Ca3MgSe4 [P4/mmm]
functional: r2SCAN+rVV10
mass density: 3.90 g/cm3
E_hull (compound itself excluded from the hull): 35 meV atom⁻¹
atomization energy per atom: 4.49 eV atom⁻¹

Cr₈O₂₁ [P1]
functional: DFT-r2SCAN
mass density: 3.09 g/cm3
E_hull (compound itself excluded from the hull): 24 meV atom⁻¹
atomization energy per atom: 4.84 eV atom⁻¹

MgGaH₅ [Pnma]
functional: r2SCAN+rVV10
mass density: 2.03 g/cm3
E_hull (compound itself excluded from the hull): 64 meV atom⁻¹
atomization energy per atom: 2.42 eV atom⁻¹

BiCrO4F [C2/m]
functional: r2SCAN+U
mass density: 5.10 g/cm3
E_hull (compound itself excluded from the hull): -10 meV atom⁻¹

Sn₂GeO₆ [P4₂/mnm]
functional: DFT-r2SCAN
mass density: 6.74 g/cm3
E_hull (compound itself excluded from the hull): 28 meV atom⁻¹
atomization energy per atom: 4.87 eV atom⁻¹

BaPdCuAl₅ [P4mm]
functional: DFT-r2SCAN
mass density: 4.60 g/cm3
E_hull (compound itself excluded from the hull): 83 meV atom⁻¹
atomization energy per atom: 3.89 eV atom⁻¹
density of states at the Fermi level: 0.42 per eV per atom

double perovskite lanthanum magnesium titanate
functional: DFT-r2SCAN
mass density: 6.07 g/cm3
E_hull (compound itself excluded from the hull): -29 meV atom⁻¹
atomization energy per atom: 6.69 eV atom⁻¹

gallium sesquitelluride [Cc]
functional: vdW-DF-cx
mass density: 5.61 g/cm3
E_hull (compound itself excluded from the hull): 1 meV atom⁻¹
experiment: Ga2Te3 (α, F-43m): density = 5.57 g/cm³ (300 K)

Li₂Sn₂S₃ [C2/m]
functional: DFT-r2SCAN
mass density: 3.76 g/cm3
E_hull (compound itself excluded from the hull): 39 meV atom⁻¹
atomization energy per atom: 3.54 eV atom⁻¹

BaAu₂GeSe₄ [C222₁]
functional: r2SCAN+rVV10
mass density: 7.07 g/cm3
E_hull (compound itself excluded from the hull): -4 meV atom⁻¹
atomization energy per atom: 3.88 eV atom⁻¹

Sc₄HgS₂ [Cmcm]
functional: DFT-r2SCAN
mass density: 5.22 g/cm3
E_hull (compound itself excluded from the hull): 2 meV atom⁻¹
atomization energy per atom: 4.62 eV atom⁻¹
density of states at the Fermi level: 0.63 per eV per atom

Sr3SbBO3 [P63/mmc]
functional: r2SCAN+rVV10
mass density: 4.41 g/cm3
E_hull (compound itself excluded from the hull): -52 meV atom⁻¹
atomization energy per atom: 5.55 eV atom⁻¹